First-principles data

K2Si2O5 (P21/c) by r²SCAN -> density ρ 2.46 g/cm3, decomposition energy (negative if stable) -20 meV atom⁻¹, energy of cohesion 5.54 eV/atom [measured: K2Si2O5 (phase not stated): density 2.456 g/cm³ (298 K)]
Nb29N49 (Cm) by GGA-PBEsol -> total magnetic moment per atom 0.00 μ_B/atom
Pr2PdSn6 (Cmmm), interstitial H by r²SCAN (remark: 4f moments left out) -> change in total magnetic moment of the cell on adding one H atom 0.00 μ_B
CsNi27Ge9Te18 (P-6m2) by r2SCAN+rVV10 -> weighted surface energy of the Wulff shape 0.22 J/m^2, dominant facet family's share of the equilibrium crystal shape (ECS) area 75 %, degree of flatness of the equilibrium particle shape 7.3, degree of elongation of the equilibrium particle shape 1, ECS sphericity 0.53, formation energy ΔE_f for a 5 nm crystallite -0.170 eV/atom
GeS (Pm), point defect H(i) by r2SCAN+rVV10, against HSE06's band edges -> donor level below the CBM 0.46 eV, acceptor energy level E_A measured from the top of the valence band 0.66 eV, depth ΔE of the deepest defect level from the closer of E_c and E_v 0.46 eV, ΔE_form(H_i, q = +1) at the VBM 0.76 eV
Tl4TiO4 (P42/n), (211) surface by r2SCAN+rVV10 -> surface energy γ 0.36 J/m^2
CsPaO3(1 1 0) surface (Pm-3m) by r2SCAN+rVV10 -> surface energy γ 1.09 J/m^2
MoRe2As7 (Cmce) by r2SCAN+rVV10 -> K_0 175 GPa
KNa2CuAg2As2 (C2/m) by r²SCAN -> atomic volume 22.8 Å3/atom
KGaTe2 (I4/mcm), temperature: 300 by Boltzmann equation in r2SCAN -> directionally averaged lattice thermal conductivity κ_L at 300 K from the r2SCAN phonon BTE 1.73 W m-1 K-1, κ_lat along the lowest-conductivity axis (T = 300 K, BTE, r²SCAN) 0.86 W m-1 K-1, κ_L anisotropy (max/min) at 300 K from the r²SCAN phonon BTE 4.02, average phonon linewidth-to-frequency ratio at 300 K from the Boltzmann transport equation with r2SCAN 2.20 %, Wigner coherence term as a fraction of the total lattice thermal conductivity at 300 K (r2SCAN, Boltzmann transport) 4.00 %
Sb2TeSe2 (P21/c), elements: metals by r2SCAN+rVV10 -> energy cost of the most favourable interchange of two atoms of different species 1.40 eV
KHgF3 (Pnma) by the study of doping limits (r2SCAN, against HSE06's band edges) -> p-type doping limit above the VBM 0.03 eV